Formula, Space group, System, Theory, Remark, Result
GaAl3N2As2, No. 8, -, HSE06, doubtful, calculated E_g (direct) 0.646 eV
Hg2Pb4SeTe5, No. 156, -, HSE06, -, volume per atom 41.6 Å^3/atom
Nb6V, No. 148, (0001) in-plane biaxial strain of +0.75%, PBEsol, -, "density of states within about 0.2 eV of the Fermi energy 1.483 states/eV per atom; E_strain 1.019 meV per atom; average in-plane normal stress (+ tensile, − compressive) 1.180 GPa"
Ga2Al4Sb5P, No. 156, -, GW (G0W0@HSE06), -, calculated E_g (direct) 0.899 eV; median optical transition energy E_med 4.506 eV